Computed values

## tetragonal Al$_{2}$NiO$_{4}$ (space group I4$_{1}$/amd)
DFT-r2SCAN results
spin polarisation in the vicinity of the Fermi level: -100 %
maximum spin magnetic moment on a single atom: 1.642 μ_B

## tetragonal Br$_{2}$Cl$_{4}$K$_{2}$W (space group I4/m), point defect Mo$_{\mathrm{W}}$, 1 of 4 replaced
DFT-r2SCAN results
spin polarisation in the vicinity of the Fermi level: 99.99 %
net spin magnetic moment per cell: 8 μ_B
maximum spin magnetic moment on a single atom: 2.070 μ_B

## tetragonal Co$_{2}$HfSc(110) surface (space group P4/mmm), film 6.6 angstroms in thickness
DFT-HSE06 results
spin polarisation in the vicinity of the Fermi level: 7.93 %
maximum spin magnetic moment on a single atom: 1.665 μ_B

## Heusler MnCo2Si (space group Fm-3m), Pd substituting for Si, 1 in 8
DFT-r2SCAN results
remark: doubtful: the average over energy may be far from the value at the Fermi level itself, and can even change the other way
spin polarisation in the vicinity of the Fermi level: 37.17 %

## CrSnO2 (space group R-3m), F substituting for O, 1 in 14
DFT-PBEsol results
spin polarisation in the vicinity of the Fermi level: 19.88 %
net spin magnetic moment per cell: 20.65 μ_B
maximum spin magnetic moment on a single atom: 2.566 μ_B

## Mn4Co3Ni (space group P4/mmm), (110) surface, 8.0 Å film
r2SCAN+rVV10 results
remark: doubtful
spin polarisation in the vicinity of the Fermi level: 14.26 %

## Hf5MnRh4 (space group P4/mmm), (110) surface, 9.0 Å film
DFT-PBEsol results
spin polarisation in the vicinity of the Fermi level: -26.07 %
maximum spin magnetic moment on a single atom: 1.945 μ_B

## MnRh2Ga (space group Fm-3m), (110) surface, 4.2 Å film
r2SCAN+rVV10 results
spin polarisation in the vicinity of the Fermi level: 32.56 %
maximum spin magnetic moment on a single atom: 4.159 μ_B

## CoNi2InSb (space group P-6m2), Hg substituting for In, 1 in 6
DFT-HSE06 results
spin polarisation in the vicinity of the Fermi level: -29.85 %
maximum spin magnetic moment on a single atom: 1.551 μ_B

## cubic Au$_{2}$GaMn(110) surface (space group Fm$\bar{3}$m), film 4.5 angstroms in thickness
WC results
remark: doubtful
spin polarisation in the vicinity of the Fermi level: -8.36 %

## cubic Cu$_{2}$GaMn(110) surface (space group Fm$\bar{3}$m), film 4.1 angstroms in thickness
DFT-PBEsol results
remark: doubtful
spin polarisation in the vicinity of the Fermi level: -16.36 %

## hexagonal S$_{8}$Ta$_{2}$VW (space group P$\bar{6}$m2)
rVV10 results
spin polarisation in the vicinity of the Fermi level: -12.87 %
maximum spin magnetic moment on a single atom: 0.864 μ_B

## tetragonal BMgMnY$_{2}$ (space group P4/mmm)
DFT-PBEsol results
spin polarisation in the vicinity of the Fermi level: -37.55 %
isotropic shear modulus μ (Hill approximation): 46.56 GPa
Young's modulus (Voigt–Reuss–Hill average): 114.2 GPa
elastic stiffness c11: 175.3 GPa
elastic stiffness c12: 6.42 GPa
elastic stiffness c13: 22.96 GPa

## tetragonal CTiV(110) surface (space group I$\bar{4}$2d), film 7.3 angstroms in thickness
DFT-r2SCAN results
spin polarisation in the vicinity of the Fermi level: 28.44 %
maximum spin magnetic moment on a single atom: 1.873 μ_B

## cubic perovskite NiO$_{3}$Sr, point defect V$_{\mathrm{Sr}}^{0}$, 40 atoms per supercell
DFT-r2SCAN results
remark: doubtful
spin polarisation in the vicinity of the Fermi level: -39.22 %

## tetragonal AuMnZn$_{2}$(100) surface (space group I$\bar{4}$m2), film 4.0 angstroms in thickness
HSE12s results
remark: doubtful
spin polarisation in the vicinity of the Fermi level: 4.12 %

## tetragonal Au$_{8}$V(001) surface (space group I4/mmm), film 4.0 angstroms in thickness
DFT-PBEsol results
remark: not the ground state; doubtful
spin polarisation in the vicinity of the Fermi level: 42.86 %

## Fe5Co4Si3 (space group Imm2)
DFT-PBEsol results
remark: doubtful
spin polarisation in the vicinity of the Fermi level: -20.19 %

## Pd9NiIn2 (space group P4/mmm)
DFT-r2SCAN results
remark: doubtful
spin polarisation in the vicinity of the Fermi level: -24.79 %
maximum spin magnetic moment on a single atom: 0.995 μ_B

## Cr2O3, (010) film, about 8 Å thick, with Mn for the outermost Cr
DFT-PBEsol results
remark: doubtful
spin polarisation in the vicinity of the Fermi level: 90.39 %

## monoclinic CoTa$_{5}$(100) surface (space group C2/m), film 4.8 angstroms in thickness
DFT-HSE06 results
spin polarisation in the vicinity of the Fermi level: 15.69 %
maximum spin magnetic moment on a single atom: 1.889 μ_B

## Sc4CoCu3 (space group P4/mmm), (110) surface, 8.9 Å film
DFT-r2SCAN results
spin polarisation in the vicinity of the Fermi level: -0.65 %
maximum spin magnetic moment on a single atom: 1.399 μ_B

## cubic GdP(110) surface (space group Fm$\bar{3}$m), film 10.0 angstroms in thickness
DFT-PBEsol results
remark: doubtful
spin polarisation in the vicinity of the Fermi level: 19.64 %

## CaCoH$_{6}$Li, (110) film, roughly 9 Å in thickness, outermost H sites occupied by Br
vdW-DF2 results
remark: doubtful
spin polarisation in the vicinity of the Fermi level: 27.06 %
maximum spin magnetic moment on a single atom: 0.570 μ_B

## trigonal MnNi$_{9}$Pt$_{2}$(0001) surface (space group P$\bar{3}$m1), film 18.6 angstroms in thickness
DFT-r2SCAN results
remark: doubtful
spin polarisation in the vicinity of the Fermi level: -56.26 %

## cubic CuF$_{6}$Fr$_{2}$ (space group Fm$\bar{3}$m), point defect O$_{\mathrm{i}}^{0}$, 36 atoms per supercell
DFT-HSE06 results
spin polarisation in the vicinity of the Fermi level: 100 %
net spin magnetic moment per cell: 2 μ_B
maximum spin magnetic moment on a single atom: 2.373 μ_B

## hexagonal Co$_{7}$Fe(11$\bar{2}$0) surface (space group P$\bar{6}$m2), film 4.9 angstroms in thickness
DFT-HSE06 results
spin polarisation in the vicinity of the Fermi level: 37.91 %
maximum spin magnetic moment on a single atom: 3.344 μ_B

## MnFePt2Ni12 (space group P4/mmm), neutral H interstitial, 32-atom cell
SOGGA11 results
remark: doubtful: the average over energy may be far from the value at the Fermi level itself, and can even change the other way
spin polarisation in the vicinity of the Fermi level: -27.91 %

## tetragonal AlFe$_{2}$Ti (space group P4/mmm), point defect Cd$_{\mathrm{Al}}$, dopant: Cd, 12.5%
v2-sregTM results
remark: doubtful: the average over energy may be far from the value at the Fermi level itself, and can even change the other way
spin polarisation in the vicinity of the Fermi level: -50.30 %

## monoclinic Cu$_{3}$Ni$_{2}$Pt(010) surface (space group Cm), film 3.9 angstroms in thickness
DFT-PBEsol results
remark: doubtful
spin polarisation in the vicinity of the Fermi level: -46.10 %

## Co (space group R-3m), (0001) surface, 14.7 Å film
DFT-r2SCAN results
remark: doubtful
spin polarisation in the vicinity of the Fermi level: -63.46 %

## Co2NiAl4 (space group R3m), (11-20) surface, 4.1 Å film
DFT-r2SCAN results
remark: doubtful
spin polarisation in the vicinity of the Fermi level: 7.06 %